We ran DFT (PBEsol) on Ga2AlInN3As (Pm, No. 6) and found that its ΔH_f is -0.4 eV/atom.
When Zn5S4Te (R3m, No. 160) is calculated with SevenNet-0+D3(BJ) (machine-learned potential), the ΔH_f is -0.7 eV/atom.
When InAuBa2O4 (P4/mmm, No. 123) is calculated with DFT (PBEsol), the absorption index k at 193 nm is 1.063.
We ran mBEEF on GaLiSeS (I212121, No. 24) and found that its volume per atom is 22 Å3/atom.